Q: What does ωB97X-D3(BJ) give for gaseous CHFBr2⁺ (doublet, rearranged, cation of: dibromofluoromethane)?
A: The net Hirshfeld spin population at the F site is 0.00 and the Hirshfeld N_α − N_β for each Br atom is 0.49.